DFT results

crystal	symmetry	theory	result
MoPt$_{14}$Cu	No. 123	r2SCAN meta-GGA	average Bader charge of Mo 1.33 e; average Bader charge of Pt -0.13 e; average Bader charge of Cu 0.50 e
VPt$_{12}$Zn$_3$	No. 123	r2SCAN meta-GGA	Fermi-level DOS including spin-orbit effects 0.85 per eV per atom; E$_{coh}$ (SOC) 4.83 eV/atom